Simulation summary

1. CrTm3O6 (space group R-3), (0001) slab: DFT (r2SCAN) specific surface energy 1.59 J/m2
2. LuMn4Al8 (space group I4/mmm), (100) surface: DFT (r2SCAN) specific surface energy 1.60 J/m2
3. Sn2Sc6O (space group P-3m1), (20-21) slab: DFT (r2SCAN) specific surface energy 1.15 J/m2
4. PdNa2S2 (space group Cmc21), (021) slab: r2SCAN+rVV10 specific surface energy 0.55 J/m2
5. LiIn5S8 (space group F-43m), (310) surface: DFT (r2SCAN) specific surface energy 0.47 J/m2
6. HgAg2GeSe4 (space group I-42m), (101) slab: DFT (r2SCAN) specific surface energy 0.25 J/m2
7. ordered Mg0.5Hg0.5Te (space group I-42d), (110) slab: r2SCAN+rVV10 specific surface energy 0.35 J/m2
8. CdSiAsP (space group Cc), (010) slab: DFT (r2SCAN) specific surface energy 0.71 J/m2